Calculated properties

PET-OMat-S (machine-learned potential) predicts that ZrTi6Ge4 [R-3m] has a Voigt–Reuss–Hill shear modulus of 53.00 GPa, a VRH-averaged elastic modulus E of 138.8 GPa, an elastic modulus C11 of 195.8 GPa, an elastic modulus C12 of 90.14 GPa, an elastic modulus C13 of 62.13 GPa and an elastic modulus C33 of 280.4 GPa.

MACE-MPA-0 (machine-learned potential) gives Mn substituting for Sc in ScFe2CP [Cmcm] (1 in 6) a substitution energy of 2.96 eV.

DFT (PBEsol) gives CGaMnMo [P3̄m1] a volume per atom of 11.9 Å³/atom.

SOGGA gives a neutral Cl interstitial in Fr2MoOCl5 [I4mm] (36-atom cell, from the pure elements) (remark: doubtful: it includes the strain energy of another functional's geometry) a defect formation energy of 0.75 eV.

DFT (r2SCAN) gives FeNi₅Pd₂ [I4/mmm] a volume per atom of 11.9 Å³/atom.

PBEsol+D3(BJ) gives AlKSSe [C2] a volume per atom of 25.7 Å³/atom.

rSCAN gives CrHf₆Sn₂ [P6̄2m] (remark: doubtful: it includes the strain energy of another functional's geometry) a formation enthalpy of -0.22 eV per atom.

hybrid DFT (HSE06) predicts that a neutral vacancy on the lanthanum sublattice (next to 4 Ge, 4 La, 8 Ni and 6 P) in GeLa₂Ni₄P₃ [P4mm] (30-atom cell) has an average DOS within approximately ±0.4 eV of the Fermi level of 0.378 states/eV per atom.

DFT (r2SCAN) predicts that a substitutional aluminum impurity at the indium site in FeHfInRh [F4̄3m] (1 in 8) has a substitution energy of -1.08 eV.

r²SCAN+rVV10 predicts that a substitutional tantalum impurity at the tungsten site in F₈OW₂ [C2/m] (1 in 6) (remark: doubtful) has a substitution energy of -3.75 eV.

DFT (r2SCAN) predicts that neutral tellurium on the selenium site (site 2 of 2) in a sheet of Mo₄S₅Se₂Te (36-atom cell) (remark: doubtful) has an electron affinity of 3.81 eV.

hybrid DFT (HSE06) predicts that CaCu₂S₂ [P3̄m1] has a volume per atom of 17.5 Å³/atom.